At the r²SCAN level, lanthanum palladium oxide (La2Pd2O5) (P42/m) shows a high-frequency dielectric constant ε∞ (r2SCAN) of 6.57.

According to r²SCAN, the (001) surface of scandium iridium silicide (Sc3IrSi3) (Pnma) has a surface energy per unit area of 1.59 J m-2.